| formula | space group | case | theory | remark | result |
|---|---|---|---|---|---|
| bixbyite Y2O3 | - | Mo interstitial defect | r2SCAN | the spin is unsure; a lower state may be missing | unpaired electrons (charge +6) 0.0; unpaired electrons (charge +5) 1; unpaired electrons (charge +4) 2; unpaired electrons (charge +3) 3; unpaired electrons (charge +2) 2; unpaired electrons (charge +1) 1 |
| alpha-quartz SiO2 | P3221 | C on O's site next to P on Si's site, charge +1, spin 1, about C1 symmetry, nucleus: O with 1 P at 1.53 Å and 1 Si at 1.66 Å, 2.64 Å from the atom with the most spin | r2SCAN on HSE06 geometries | - | quadrupole coupling eQVzz/h of ¹⁷O -6.84 MHz; net spin on the atom (in its Voronoi cell) 0.040 electrons |
| V_O + 2H defect complex in low-density amorphous InGaZnO4 (5.24 g cm⁻³) | - | Fermi level at Ec, μ referenced to ½E[O2] and ½E[H2] | HSE06 (relaxed in HSE06) | a learned potential made the glass; not checked against measurements | standard deviation over sites of the formation energy (charge +2) 0.24 eV; standard deviation over sites of the formation energy (charge 0) 0.30 eV |
| TiAl3 | I4/mmm | H migration by the interstitial mechanism | r2SCAN+rVV10 on rescaled r2SCAN geometries | not checked against measurements | migration barrier for diffusion within the (001) plane (without zero-point energy) 0.46 eV; migration barrier for diffusion within the (001) plane (with zero-point energy from r2SCAN) 0.47 eV |
| dissociation of SiCl(NCO) into Si(NCO) and Cl in the gas phase | - | - | ωB97M-V//ωB97X-D3(BJ) | not checked against measurements | bond dissociation energy at 0 K 4.53 eV |
| amorphous In-Ga-Zn-O (In:Ga:Zn = 3:2:1) | - | O atom (bonded to 1 In and 2 Ga; to 2 Ga without the defect; 3.91 Å from the defect) at an O vacancy (charge +2; the missing O was bonded to 4 In; nearest metals In at 2.4 Å, In at 2.6 Å, In at 2.6 Å, In at 2.7 Å and Ga at 3.8 Å) | r2SCAN | such values missed their lab check; a learned potential made the glass | quadrupole coupling C_Q of ¹⁷O 4.01 MHz; field-gradient asymmetry η 0.86 |
| Mo(110) with its terrace covered by 0.9 Br per nm² | - | etch step *Mo + *Br → MoBr(g) (the Mo is an adatom, and takes Br from the terrace), in-plane supercell area: 1.12 nm2 | r2SCAN+rVV10 | not checked against measurements | reaction energy (to the adsorbed products, before desorption) 0.44 eV |
| wurtzite-type Al0.75Sc0.25N with lutetium substituted on 2.08% of the cation sites | - | relaxed lattice parameters and positions (zero stress), one Al35Sc12LuN48 SQS, no configurational averaging | r2SCAN+rVV10 | - | volume per cation site 22.66 Å³; c/a ratio 1.551; mean internal parameter u 0.3912 |
| bare (100)-oriented germanium surface with asymmetric dimers in a primitive (2×2) pattern | - | Cl atom (bonded to Ge of the surface) of reacted BCl3 (split into BCl2 (on Ge) and Cl (on Ge)), coverage 0.78 × 10¹⁴ cm⁻² | PBEsol ΔSCF on r2SCAN+rVV10 geometries | its lab check passed, but had no case like this; other products may be lower | core-level Cl 2p3/2 binding energy (from the vacuum level of the adsorbate-free surface, calibrated to one measured line) 203.06 eV |
| aqueous reaction of the HF2⁻ ion with Ge(OH)3-NHGe(OH)3 (a model cluster for the oxidised surface of germanium nitride) that breaks the Ge–N bond | - | explicit solvation by 3 further H2O, 1 mol dm⁻³ etchant, by an associative mechanism | B3LYP-D4/C-PCM | this method missed its lab check | Gibbs energy rise at 25 °C (between the two points that set ωB97M-V's barrier) 33.2 kJ/mol |
| single oxygen vacancy co-decorated with H and F near the amorphous HfO2/amorphous In3GaZn2O8 heterointerface | - | depth in a-In3GaZn2O8 = 0.5 Å, relative to interface 1 | TASK | one site in one model; the glass itself may hold the carrier; the same calculation in HSE06 missed its lab check | transition level above valence band of amorphous In3GaZn2O8 (+2/0) 1.54 eV |
| atomic F adsorbed on Ru(0001), with a quarter layer of O in hcp hollows (2×2) | - | coverage of 0.99 × 10¹⁴ cm⁻² | r2SCAN+rVV10 | not checked against measurements | adsorption energy (negative if bound) -4.08 eV; adsorption energy (against half a free F2 molecule) -3.21 eV |
| Ru(0001) (clean) vs. a-HfO2 (6.7 OH nm⁻²) | - | initial uptake of (cyclopentadienyl)tris(dimethylamido)hafnium after the inhibitor 2,2,6,6-tetramethyl-3,5-heptanedione (enol) (100 Pa; a full layer wherever it stays), at 10 Pa precursor | transition-state theory on rev-vdW-DF2//r2SCAN+rVV10 (no better than guessing on published processes) | this method missed its lab check on sticking probabilities; first steps on ideal surfaces, not a film's selectivity; one patch of a glass that a learned potential made; this approach missed its lab check on selectivity; uptake on Ru(0001) is rough | log10 of the uptake rate on Ru(0001) over that on HfO2 (150 °C) 28.2 |
| bare W(110) slab | - | reaction Si(nPr)(OMe)3 → C6H15O3Si* + H* (by C-H scission; Si(nPr)(OMe)3 = trimethoxy(propyl)silane), 1.13 nm² periodic slab model | rev-vdW-DF2//r2SCAN+rVV10 | r2SCAN+rVV10 missed its lab check on barriers; the adsorbed molecule has a nearly broken bond | activation barrier (from the adsorbed state) 0.49 eV |
| N at the coincidence boundary between Mo (110) and Ti (0001) | - | lowest-energy interstitial site, 1 solute atom per 1.05 nm², 15:14 surface-cell match, 0.4° rotation, Ti strains of 1.4% and -0.6% | r2SCAN | not checked against measurements; an idealized interface, with no sites tried inside the Ti; the partner has distorted | segregation energy from an interstitial site in bulk Mo (negative if bound) -3.91 eV |
| freestanding (011)-oriented monoclinic HfO2 (P21/c) thin film with a thickness of 8 cation layers | - | under -3% biaxial strain, clean surfaces | one-shot HSE06 on r2SCAN+rVV10 orbitals and geometries | this method missed its lab check; the k-mesh can miss a band edge | ionisation energy (from the bulk band edge, mean of both faces) 8.38 eV |
| cyclo[CH2CH2CH2CH2CH2CH2CHCH]* → cyclo[CH2CH2CH2CHCH2CH2CHCH]* + H* on Si-terminated PtSi(011) (b < a < c) | - | - | optB88-vdW//rev-vdW-DF2 | the same calculation in rev-vdW-DF2 missed its lab check | activation barrier from the adsorbed reactant 2.33 eV; energy of the transition state relative to the gas-phase reactant 0.42 eV |
| Si–Ge bond oxidation by peracetic acid in water (SiH2(GeH3)–GeH3 cluster model of SiGe) | - | 3 additional explicit water molecules, 1 M etchant, single-step oxidation | r2SCAN-D4/SMD//B3LYP-D4 | this method missed its lab check | Gibbs energy of the reactant complex relative to the separated reactants (25 °C) 23.4 kJ/mol; Gibbs energy of the transition state relative to the separated reactants (Si-O forms, Ge-O forms, Si-Ge breaks, O-O breaks and H transfer, 25 °C) 76.8 kJ/mol; Gibbs energy of the product complex relative to the separated reactants (25 °C) -388.0 kJ/mol |
| Sc2Ir5SiB2 | P4/mbm, #127 | r²SCAN geometry | LAK + Boltzmann transport with a constant mean free path | the same calculation in r2SCAN missed its lab check; so anisotropic that a polycrystal's value can lie far from the mean | ordinary weak-field Hall coefficient at 295 K (negative if electron-like) (field along a) -2.92 ×10⁻¹⁰ m³/C; ordinary weak-field Hall coefficient at 295 K (negative if electron-like) (field along c) -12.9 ×10⁻¹⁰ m³/C; ordinary weak-field Hall coefficient at 295 K (negative if electron-like) (averaged over directions) -6.24 ×10⁻¹⁰ m³/C |
| NH2/NH-terminated amorphous Si3N4 (4.3 NH2/nm², 4.3 NH/nm²) | - | reaction N-H* + HfCp(OMe)3 → N-Hf(C5H5)(OMe)2* + MeOH (HfCp(OMe)3 = (cyclopentadienyl)trimethoxohafnium), 1.16 nm² periodic slab model | r2SCAN+rVV10 | not checked against measurements; its edge-sharing tetrahedra may be unusually reactive; one patch of a glass that a learned potential made; the slab has a lower form | reaction energy (from the separated reactants to the adsorbed products) -0.62 eV; reaction energy (from the separated reactants to the separated products) -0.13 eV; desorption energy of the gaseous product 0.50 eV |
| bare TiN(100) versus amorphous HfO2 with 6.7 OH per nm² | - | initial uptake of tetrakis(dimethylamido)hafnium after the inhibitor acetylacetone (enol) (100 Pa; a full layer wherever it stays), at 10 Pa precursor | transition-state theory on rev-vdW-DF2//r2SCAN+rVV10 (no better than guessing on published processes) | this method missed its lab check on sticking probabilities; first steps on ideal surfaces, not a film's selectivity; one patch of a glass that a learned potential made; the limits are for a further step that takes 1 s or no time; this approach missed its lab check on selectivity; uptake on HfO2 may be too low; uptake on TiN(100) may be too low | lower limit of log10 of the uptake rate on TiN(100) over that on HfO2 (150 °C) -32.8; lower limit of log10 of the uptake rate on TiN(100) over that on HfO2 (250 °C) -26.7; upper limit of log10 of the uptake rate on TiN(100) over that on HfO2 (150 °C) -26.6; upper limit of log10 of the uptake rate on TiN(100) over that on HfO2 (250 °C) -19.0 |
| the gas-phase ion-pair formation e⁻ + GeCl3(NHMe) → GeCl3⁻ + NHMe⁺ (rearranged) + e⁻ | - | - | ωB97M-V//ωB97X-D3(BJ) | not checked against measurements | thermochemical threshold energy at 0 K 5.36 eV |
| the reactant complex of the gas-phase reaction Hf(CH3O)3Cp + Si(O)(OSiH3)2 → Hf(OSi(OSiH3)2(cyclo[CHCHCHCHCH]))(CH3O)3 | - | singlet; second reactant: a molecular model of a silanone, which is an Si=O; surface modeled: silica | r2SCAN-D4//ωB97X-D3(BJ) | not checked against measurements | enthalpy at 298 K relative to the separated reactants -61.3 kJ/mol |
| Al-doped tetragonal (P42/nmc) ZrO2 with Al on 6.25% of cation sites and compensating vacancies on 1.56% of O sites | - | epitaxially strained to the (001) plane of the polar phase at -2% biaxial strain, in its own lowest-energy orientation, single Zr30Al2O63 SQS | r2SCAN+rVV10 | - | density 6.062 g/cm³; effective polar phonon frequency 256 cm-1 |
| unpassivated Si(100) reconstructed into asymmetric dimers with p(2×2) periodicity | - | band of the rock of CH3 bonded to Si (mixed with the antisymmetric Si-C stretch of CH3 bonded to Si; the 2nd highest in wavenumber of 3 such; 2 modes per cell) at the reacting site after the step SiMe3(NMe2) → SiMe3* + NMe2*, slab model with a cell area of 1.2 nm² | r2SCAN+rVV10 | the product may have lower forms | harmonic wavenumber of the band's lowest mode 738 cm-1; harmonic wavenumber of the band's highest mode 745 cm-1 |
| aqueous [NbOF(OH)4]²⁻ | - | octahedral, singlet | ωB97M-V/SMD//B3LYP-D4 with no outer waters | - | Wiberg bond order from Nb to F 0.34; Wiberg bond order from Nb to oxo 1.65; lowest Wiberg bond order from Nb to hydroxide 0.58; highest Wiberg bond order from Nb to hydroxide 0.69 |
| electron-induced heterolysis of gas-phase Ag(NH3) into the Ag anion and the NH3 cation | - | - | B2GP-PLYP-D3(BJ)//ωB97X-D3(BJ) | not checked against measurements | thermochemical threshold energy at 0 K 9.14 eV |
| clean TiN(100) surface | - | C atom (bonded to H, 2 C and Hf; one of 5 alike) of intact adsorbed HfCp(NMe2)3, coverage 0.86 × 10¹⁴ cm⁻² | PBEsol ΔSCF on r2SCAN+rVV10 geometries | not checked against measurements; the hole is probably overscreened in this small cell; a charge-transfer final state, so the main line may lie higher | core-level C 1s binding-energy shift (relative to C bonded to H, 2 C and Hf in gaseous HfCp(NMe2)3, after adding the adsorbate-free surface's work function) -1.56 eV |
| Zn-Ge co-doped wurtzite GaN with 16.7% Zn and 16.7% Ge on the cation sites | - | relaxed lattice parameters and positions (zero stress), one Ga32Zn8Ge8N48 SQS, no configurational averaging | PBEsol | the same calculation in r2SCAN+rVV10 missed its lab check | optical permittivity perpendicular to c 6.25; optical permittivity along c 6.47 |
| wurtzite GaN | P6_3mc, #186 | complex of Mg incorporated on the Ga sublattice and the Ga vacancy, charge -1, spin 3/2, about C1 symmetry, nucleus: Mg with 4 N at 2.01 to 2.06 Å, part of the defect, 2.01 Å from the atom with the most spin | PBEsol on HSE06 geometries | the isotropic part lacks core polarization | isotropic ²⁵Mg hyperfine coupling a 1.17 MHz; axial ²⁵Mg hyperfine coupling b (A∥ = a + 2b) -0.14 MHz |
| amorphous Al2O3 surface with an F coverage of 7.2 nm⁻² | - | reaction Al* + F* + CH3OH(g) → Al(OCH3)* + HF(g) at a top Al atom (originally bonded to 2 O and 2 F), in-plane supercell area: 1.11 nm2 | rev-vdW-DF2//r2SCAN+rVV10 | not checked against measurements; one patch of a glass that a learned potential made; the surface is metastable, as it has a lower form | reaction energy of the ligand's uptake 0.15 eV |
| amorphous Ga2O3 | - | hydroxyl's O at interstitial H (charge +1) | r2SCAN with a full core hole | such values missed their lab check; a learned potential made the glass; some sites include a lasting rearrangement of the glass | onset of the O K-edge absorption (where the cross-section reaches 0.25 Mb, with 1 eV broadening, calibrated to ZnO's measured peak, mean over 16 sites) 534.17 eV; onset of the O K-edge absorption (where the cross-section reaches 0.25 Mb, with 1 eV broadening, calibrated to ZnO's measured peak, lowest of 16 sites) 533.70 eV; onset of the O K-edge absorption (where the cross-section reaches 0.25 Mb, with 1 eV broadening, calibrated to ZnO's measured peak, highest of 16 sites) 534.59 eV; scatter (1σ) of the onset of the O K-edge absorption (over 16 sites) 0.27 eV; centroid of the O K-edge absorption (over 528 to 548 eV, with 1 eV broadening, calibrated to ZnO's measured peak, mean over 16 sites) 539.69 eV; centroid of the O K-edge absorption (over 528 to 548 eV, with 1 eV broadening, calibrated to ZnO's measured peak, lowest of 16 sites) 539.29 eV |